Computed values

Within HSE06 hybrid DFT, AgCdPS4 (I-4) is found to have a density of 3.622 g/cm³, an average nearest-neighbor distance ⟨d_NN⟩ of 2.189 Å, an a-axis length of 6.039 Å, a unit-cell edge length c of 9.541 Å and a mean Ag-site bond distance (CN = 4) of 2.556 Å.
Within GGA-PBEsol, BaNaSeF (No. 129) is found to have a density of 4.550 g/cm³, an average nearest-neighbor distance ⟨d_NN⟩ of 2.749 Å, an a-axis length of 4.389 Å, a unit-cell edge length c of 9.787 Å and a mean Na-site bond distance (CN = 8) of 2.988 Å.
Within r2SCAN+D3(BJ), CdI2-type hafnium ditelluride (remark: doubtful: two programs disagree under rev-vdW-DF2) is found to have a density of 7.818 g/cm³.
Within r2SCAN meta-GGA, Ni3Cu3Ga2 (No. 47) is found to have a density of 9.132 g/cm³, an average nearest-neighbor distance ⟨d_NN⟩ of 2.492 Å, an a-axis length of 3.624 Å, a b-axis lattice constant of 3.677 Å, a unit-cell edge length c of 6.908 Å and a mean Ni-site bond distance (CN = 12) of 2.531 Å.
ordered Sn0.5Ge0.5P (No. 122) was studied in r2SCAN meta-GGA, where its density equals 4.629 g/cm³, its average nearest-neighbor distance ⟨d_NN⟩ equals 2.456 Å, its a-axis length equals 6.596 Å, its unit-cell edge length c equals 8.355 Å and its mean Sn-site bond distance (CN = 4) equals 2.798 Å.
Within GGA-PBEsol, CdSnSe (R3m) is found to have a density of 5.785 g/cm³, an average nearest-neighbor distance ⟨d_NN⟩ of 2.754 Å, an a-axis length of 3.620 Å, a unit-cell edge length c of 23.52 Å and a mean Cd-site bond distance (CN = 8) of 3.483 Å.
Within r2SCAN meta-GGA, Mg3Cu4Al (No. 139) is found to have a density of 5.071 g/cm³, an average nearest-neighbor distance ⟨d_NN⟩ of 2.626 Å, an a-axis length of 4.347 Å, a unit-cell edge length c of 12.27 Å and a mean Cu-site bond distance (CN = 14) of 2.838 Å.
CoPt (No. 164) was studied in r2SCAN meta-GGA, where its density equals 15.69 g/cm³, its average nearest-neighbor distance ⟨d_NN⟩ equals 2.527 Å, its a-axis length equals 2.683 Å, its unit-cell edge length c equals 8.626 Å and its mean Pt-site bond distance (CN = 12) equals 2.737 Å. In the lab, CoPt (P4/mmm) shows a density of 15.5 g/cm³ (equiatomic permanent-magnet alloy).
ordered Mg0.25Hg0.75Se0.75Te0.25 (No. 25) was studied in r2SCAN meta-GGA, where its density equals 8.408 g/cm³, its average nearest-neighbor distance ⟨d_NN⟩ equals 2.809 Å, its a-axis length equals 4.121 Å, its b-axis lattice constant equals 5.688 Å, its unit-cell edge length c equals 8.345 Å and its mean Hg-site bond distance (CN = 6) equals 2.923 Å.
Zr6TiV3Ag2 (No. 63) was studied in GGA-PBEsol (remark: not the ground state), where its density equals 7.234 g/cm³, its average nearest-neighbor distance ⟨d_NN⟩ equals 2.843 Å, its a-axis length equals 6.447 Å, its b-axis lattice constant equals 21.24 Å and its unit-cell edge length c equals 6.462 Å.
Within GGA-PBEsol, Ir7Pt (No. 42) is found to have a density of 22.42 g/cm³, an average nearest-neighbor distance ⟨d_NN⟩ of 2.703 Å, an a-axis length of 5.443 Å, a b-axis lattice constant of 8.894 Å, a unit-cell edge length c of 9.429 Å and a mean Ir-site bond distance (CN = 12) of 2.721 Å.
copper molybdate (No. 125) was studied in r2SCAN meta-GGA, where its density equals 5.877 g/cm³, its average nearest-neighbor distance ⟨d_NN⟩ equals 1.880 Å, its a-axis length equals 5.132 Å, its unit-cell edge length c equals 4.796 Å and its mean Cu-site bond distance (CN = 8) equals 2.232 Å.
Within r2SCAN meta-GGA, Ta4AlSn (No. 97) is found to have a density of 13.21 g/cm³, an average nearest-neighbor distance ⟨d_NN⟩ of 2.731 Å, an a-axis length of 6.424 Å, a unit-cell edge length c of 5.298 Å and a mean Sn-site bond distance (CN = 10) of 2.748 Å.
Within r2SCAN meta-GGA, Hf5Ta (P-62m) is found to have a density of 13.75 g/cm³, an average nearest-neighbor distance ⟨d_NN⟩ of 3.067 Å, an a-axis length of 5.466 Å, a unit-cell edge length c of 5.010 Å and a mean Hf-site bond distance (CN = 12) of 3.131 Å.
ordered In0.5Ga0.25Al0.25P (No. 160) was studied in r2SCAN meta-GGA, where its density equals 4.067 g/cm³, its average nearest-neighbor distance ⟨d_NN⟩ equals 2.425 Å, its a-axis length equals 4.014 Å, its unit-cell edge length c equals 39.52 Å and its mean P-site bond distance (CN = 4) equals 2.464 Å.
ordered SnMgS0.5Se1.5 (No. 156) was studied in HSE06 hybrid DFT, where its density equals 3.766 g/cm³, its average nearest-neighbor distance ⟨d_NN⟩ equals 2.621 Å, its a-axis length equals 4.098 Å, its unit-cell edge length c equals 16.83 Å and its average distance from the Sn site to its first coordination shell equals 2.887 Å.